formula & space group & method & result \\
\hline
WS2 & P63/mmc & a calculation of masses (PBEsol's bands fitted to HSE06's, with spin-orbit coupling) & assured hole complexity factor calculated with the HSE06 hybrid functional 1; assured valence-band density of states effective mass at the HSE06 level 0.54 m₀ \\
Ba2Zn3I & R-3m & r2SCAN+rVV10 & cell volume per atom 33 A^3/atom \\
BaCaH3 & Pm-3m & r²SCAN & total magnetic moment per atom 0.0 Bohr magnetons per atom \\
CsCuZrTe3 & Cmcm & HSE06 & calculated smallest direct band-gap energy E_g,dir 0.27 eV \\